Computed values

Compound; Symmetry; System; Functional; Remark; Result
F4 Ta1; I4/mmm; -3% equibiaxial strain in (001); rVV10; -; lowest optical phonon at the zone centre (negative if imaginary) 123.9 cm⁻¹
I6 K2 Na1 Y1; R3; -; PET-MAD-S 1.6 (machine-learned potential); -; lowest optical phonon at the zone centre (negative if imaginary) 26.50 cm⁻¹
Ba2LaRuO6; R-3; +1.5% biaxial strain in the (0001) plane, other dimensions held; SevenNet-0 (machine-learned potential); not the ground state; lowest optical phonon at the zone centre (negative if imaginary) 45.72 cm⁻¹
Hf2 Se4 Te2 Zr1; P3m1; at the lattice parameters of ZrPt2Se4Te2; rVV10; -; lowest optical phonon at the zone centre (negative if imaginary) 36.00 cm⁻¹
Se4 Sn3 Te2; P-3m1; -; rVV10; -; lowest optical phonon at the zone centre (negative if imaginary) 19.98 cm⁻¹
Na2ZnGeS3Te; Cm; -; DFT-r2SCAN; -; lowest optical phonon at the zone centre (negative if imaginary) 63.76 cm⁻¹
Br1 Cs1 F2; R-3m; +0.75% equibiaxial strain in (0001); DFT-r2SCAN; -; "lowest optical phonon at the zone centre (negative if imaginary) 69.64 cm⁻¹; mean electronic relative permittivity 2.574; long-wavelength refractive index (mean over directions) 1.604; birefringence (extraordinary less ordinary index) 0.227"
HfCrPt4; Pmmm; on the lattice of HfMoPt4; DFT-PBEsol; -; lowest optical phonon at the zone centre (negative if imaginary) 54.74 cm⁻¹
Ga2 Po1 S4; I4/m; (001) plane strained biaxially by +3.6%, remaining dimensions unchanged; DFT-PBEsol; -; "lowest optical phonon at the zone centre (negative if imaginary) 90.26 cm⁻¹; mean electronic relative permittivity 7.233; long-wavelength refractive index (mean over directions) 2.689; birefringence (extraordinary less ordinary index) -0.391"
ordered Si0.5Ge0.125Sn0.375; R3; -; DFT-PBEsol; -; lowest optical phonon at the zone centre (negative if imaginary) 56.08 cm⁻¹
Ru2AlSi; Fm-3m; -; DFT (LDA); -; lowest optical phonon at the zone centre (negative if imaginary) 197.4 cm⁻¹
ordered Si0.5Sn0.5; P-6m2; -2% equibiaxial strain in (0001); DFT-r2SCAN; -; "lowest optical phonon at the zone centre (negative if imaginary) 49.87 cm⁻¹; mean lattice thermal conductivity at 300 K 63.47 W/(m K); lattice thermal conductivity across the c axis at 300 K 70.16 W/(m K); lattice thermal conductivity along the c axis at 300 K 50.09 W/(m K); mean lattice thermal conductivity at 300 K with a single isotope of each element 74.47 W/(m K)"
O1 Sc6 Sn2; Fm-3m; -; SevenNet-0 (machine-learned potential); -; lowest optical phonon at the zone centre (negative if imaginary) -139.8 cm⁻¹
B2 In2 O4 S1 Se1; Cm; -; DFT-r2SCAN; -; "lowest optical phonon at the zone centre (negative if imaginary) 52.62 cm⁻¹; mean electronic relative permittivity 4.326; long-wavelength refractive index (mean over directions) 2.080"
Ga2 Na2 Se1 Te3; C2; -; SevenNet-l3i5 (machine-learned potential); -; lowest optical phonon at the zone centre (negative if imaginary) 31.62 cm⁻¹
Nb1 Ru2 Ta2 W1; Cmmm; +3% [001] uniaxial strain; DFT-PBEsol; -; lowest optical phonon at the zone centre (negative if imaginary) 99.63 cm⁻¹
β-PtO2; Pnnm; -3% [001] uniaxial strain; SG4; -; lowest optical phonon at the zone centre (negative if imaginary) 178.7 cm⁻¹
Cu2 Ge1 S2 Te2 Zn1; Fmm2; 4 GPa; DFT-PBEsol; -; lowest optical phonon at the zone centre (negative if imaginary) 42.63 cm⁻¹
HfScInAl; I4/mmm; -; PET-OMat-S (machine-learned potential); -; lowest optical phonon at the zone centre (negative if imaginary) 90.51 cm⁻¹
Ca1 Mg1 Pd2 Zn1; I-4m2; -; PET-MAD-S 1.6 (machine-learned potential); -; lowest optical phonon at the zone centre (negative if imaginary) 101.6 cm⁻¹
In3 Pd2; P-3m1; +2% [11-20] uniaxial strain; HISS; -; lowest optical phonon at the zone centre (negative if imaginary) 87.47 cm⁻¹
Cu2 La1 Si1; R-3m; at the lattice parameters of LaNi2Si; HISS; -; lowest optical phonon at the zone centre (negative if imaginary) 132.4 cm⁻¹
Nb2Ru; P-3m1; -; HSE12s; -; lowest optical phonon at the zone centre (negative if imaginary) 187.1 cm⁻¹
Al1 Ga1 Sc6 Si4; C2/m; -0.8% equibiaxial strain in (001); PET-OMAD-S (machine-learned potential); -; lowest optical phonon at the zone centre (negative if imaginary) 105.5 cm⁻¹
NbPd; Pmma; -; DFT-r2SCAN; -; lowest optical phonon at the zone centre (negative if imaginary) 63.68 cm⁻¹
B4 N3 P1; Cm; -; PET-MAD-S 1.6+D3(BJ) (machine-learned potential); -; lowest optical phonon at the zone centre (negative if imaginary) 350.1 cm⁻¹
Ni1 Y2 Zn1; Amm2; -; DFT-HSE06; -; lowest optical phonon at the zone centre (negative if imaginary) 76.18 cm⁻¹
Nb1 Ta2 W2; I4mm; -; DFT-PBEsol; -; lowest optical phonon at the zone centre (negative if imaginary) 80.86 cm⁻¹
In3 Ni2; P-3m1; -; PET-OMAD-S (machine-learned potential); -; lowest optical phonon at the zone centre (negative if imaginary) 108.5 cm⁻¹
hcp Ti; -; -; GFN1-xTB (tight binding); -; lowest optical phonon at the zone centre (negative if imaginary) 151.9 cm⁻¹
Ag1 C2 K1; P4/mmm; (110) plane strained biaxially by -2.25%, remaining dimensions unchanged; DFT-PBEsol; -; lowest optical phonon at the zone centre (negative if imaginary) 63.95 cm⁻¹
F1 H4 K5; R-3m; [0001]–[11-20] shear strain: +3.6%; DFT-r2SCAN; -; lowest optical phonon at the zone centre (negative if imaginary) 49.10 cm⁻¹